Calculated properties

Compound; Case; Method; Remark; Core-level C 1s binding-energy shift (relative to C bonded to 2 O and C in gaseous EtCOOH) [eV]
non-crystalline SiO2 carrying 4.1 Si-CH3 terminations per nm² of surface; "C atom (in C3H6O2; bonded to 2 O and C, and to C of the surface) of reacted EtCOOH (turned into C4H9O2 (with CH3 from the slab, on Si)), adsorbed at an areal density of 0.69/nm²"; HSE06 ΔSCF on r2SCAN+rVV10 geometries; "not checked against measurements; one small patch, and a learned potential made the glass; other products may be lower"; -2.00